Computed values

OH-covered amorphous InGaZnO4 (6.9 nm⁻²), etch step HCl(g) → Cl (on 1 Ga) + H (on 1 O) (HCl splitting its H-Cl bond, starting over Zn and O), 1.16 nm² cell by RPBE//r²SCAN+rVV10 (remark: not checked against measurements; one patch of a glass that a learned potential made; other bonds change too; the surface is metastable, as it has a lower form) => energy of the same dissociation (from the separated reactants to its lowest product found, which may be bonded otherwise than in the equation) -1.37 eV
fluorinated rutile TiO2(110) surface with 5.2 terminal and 5.2 bridging F atoms per nm², etch step *TiF2 + HF(g) → *TiF2-F + H (on 1 O) (HF splitting its H-F bond), at a site where one Ti atom starts bonded to O at 1.86, O at 1.90, O at 1.90, O at 2.02, F at 1.97, F at 1.97 Å, 1.15 nm² cell by rev-vdW-DF2//r²SCAN+rVV10 (remark: not checked against measurements; other bonds change too; sensitive to the slab's thickness; the surface is metastable, as it has a lower form) => energy of the same dissociation (from the separated reactants to its lowest product found, which may be bonded otherwise than in the equation) -1.06 eV